Pb6S3SeTe2 (C2/m), (100) surface, 6.6 Å film
functional: GGA-PBE
valence band maximum below the vacuum level: 4.43 eV

CoSiTi (P-62m)
functional: r²SCAN+rVV10
DOS within ~0.4 eV of E_F: 0.659 states/eV per atom

tungsten dinitride(11-20) (P6_3/mmc), 5.8-Å-thick slab
functional: GGA-PBEsol
theoretical band gap E_g: 0.00 eV

Au2BiIn(11-20) (P-6m2), 4.4-Å-thick slab
functional: PET-MAD-S 1.6 (machine-learned potential)
surface formation energy: 0.58 J m⁻²

C4KY (C2/m)
functional: GGA-PBE
theoretical lowest direct bandgap: 2.562 eV

MgNiTe4 (P2_1/c)
functional: GGA-PBEsol
smallest interatomic separation: 2.550 Å

SiSn (F-43m)
functional: PET-MAD-S 1.6 (machine-learned potential)
shear modulus (VRH average): 27.43 GPa
E_Hill: 71.10 GPa
ΔE_mix vs. Fd-3m Si and Fd-3m Sn: 160.7 meV/atom
Poisson's ratio (Hill): 0.296
polycrystalline P-wave velocity: 4.613 km/s
polycrystalline shear wave velocity: 2.483 km/s

BiGaInSb (R3m), neutral In-site vacancy (VIn), 28-atom cell, chemical potentials of the pure elements
functional: RPBE
formation energy: 1.23 eV

CSi7 (R3), Al dopant on a Si site (AlSi) (site 2 of 3), sublattice concentration 1/28
functional: GGA-PBEsol
substitution energy E_sub: 0.66 eV

YVS6 (Pm), sheet, 1 layer
functional: rVV10
DOS within ~0.2 eV of E_F: 0.301 states/eV per atom

chalcopyrite copper indium telluride(110), 4.5-Å-thick slab
functional: r²SCAN
conduction band minimum below the vacuum level: 3.73 eV

IPTi (P3m1)
functional: GGA-PBE
remark: doubtful: it includes the strain energy of another functional's geometry
formation energy: -0.67 eV per atom

As2NiO6(11-20) (P-31m), 9.7-Å-thick slab
functional: GGA-PBE
highest spin magnetic moment among all atomic sites: 1.614 μ_B

CrN4Ti3 (Pm-3m)
functional: GGA-PBE
DOS within ~0.4 eV of E_F: 0.393 states/eV per atom
spin polarization around the Fermi energy: -3.37 %
highest spin magnetic moment among all atomic sites: 2.117 μ_B

Na2PdC2 (P-3m1), (11-20) surface, 4.5 Å film
functional: DFT-LDA
remark: doubtful: it includes the strain energy of another functional's geometry
surface formation energy: 0.46 J m⁻²

CdMg3O8Zn4 (R-3m)
functional: SevenNet-l3i5 (machine-learned potential)
incompressibility: 159 GPa

Al3Ru2 (I4/mmm), In dopant on an Al site (InAl) (next to 9 Al and 5 Ru), sublattice concentration 1/27
functional: GGA-PBE
DOS within ~0.4 eV of E_F: 0.335 states/eV per atom

InAlN2 (R-3m), (11-20) surface, 9.2 Å film
functional: GGA-PBEsol
work function φ: 4.56 eV

S2SeZn3 (P3m1), neutral Se-site vacancy (VSe) (site 2 of 2), 36-atom cell, chemical potentials of the pure elements
functional: LAK
remark: doubtful: it includes the strain energy of another functional's geometry
formation energy: 3.25 eV

aluminum monoxycarbide(11-20) (P-6m2), 6.9-Å-thick slab
functional: HSE06@PBE
theoretical lowest direct bandgap: 3.631 eV

O4RuTi(100) (Cmmm), 6.4-Å-thick slab
functional: GGA-PBEsol
surface formation energy: 0.93 J m⁻²

HgSe2Zn(11-20) (P3m1), 6.3-Å-thick slab
functional: GGA-PBE
conduction band minimum below the vacuum level: 4.29 eV

Pb3Se2Te (Immm), (001) surface, 13.2 Å film
functional: DFT-LDA
valence band maximum below the vacuum level: 4.89 eV

WMoTe4 (C2/m), sheet, 1 layer
functional: rev-vdW-DF2
conduction band minimum below the vacuum level: 3.89 eV

Sb2Ge3O9 (P63/m), sheet, 1 layer
functional: PBEsol+D3(BJ)
theoretical band gap E_g: 4.16 eV

LiMoC2 (R-3m), (11-20) surface, 9.2 Å film
functional: r²SCAN
work function φ: 4.60 eV

BaF4Sr(100) (P4/nmm), 6.3-Å-thick slab
functional: GGA-PBE
valence band maximum below the vacuum level: 6.09 eV

Hf7ZrCN7 (P1), neutral N vacancy (site 1 of 7), 32-atom cell
functional: r²SCAN
DOS within ~0.4 eV of E_F: 0.239 states/eV per atom

SrH4O3 (Pmc21), sheet, 2 layers
functional: PBE+D3(BJ)
cleavage energy E_cl: 1.08 J m⁻²

MgSe2Zn (P3m1)
functional: GGA-PBEsol
lowest zone-centre optic mode frequency (negative when imaginary): 50.47 cm⁻¹
average high-frequency dielectric constant: 5.978
isotropically averaged refractive index n(λ → ∞): 2.445

BeCdSn2P4 (I-4), (100) surface, 11.3 Å film
functional: HSE06@PBE
theoretical lowest direct bandgap: 1.494 eV

AuLiSn2(10-10) (P-3m1), 7.5-Å-thick slab
functional: GGA-PBEsol
work function φ: 3.58 eV